Formula	System	Method	Remark	Fermi-level position of the +4/+3 charge-state crossover above the β-Ga2O3 VBM [eV]
an O vacancy with added N near the interface of amorphous SiO2 on β-Ga2O3(-201)	1.0 Å into the β-Ga2O3 from interface 1	hybrid DFT (HSE06)	one site in one model; a metastable level; the passivant doesn't stay bonded at the defect; the defect moves or rebonds away from this site; includes a wider rearrangement of the stack; this method missed its lab check	2.12